First-principles data

Q: What does RPBE//rev-vdW-DF2 give for the reaction Ru(CH2CHCH2)2(cod)* → Ru(CH2CHCH2)(CH2CCH2)(cod)* + H* on Ru(0001) precovered with 10.1 H per nm² (1.59 nm² cell, cod: 1,5-cyclooctadiene) (remark: the search may have missed a lower arrangement of the layer; it binds differently on the clean surface)?
A: The energy of the transition state less that on the clean surface, both relative to the gas is -0.13 eV.